formula  symmetry  system  method  strain energy [meV per atom]  mean biaxial stress (tension positive) [GPa]
ordered In₀.₆₂₅Ga₀.₁₂₅Al₀.₂₅N  Cm  -3.6% isotropic strain within the (001) plane  GFN1-xTB (tight binding)  17.71  -5.251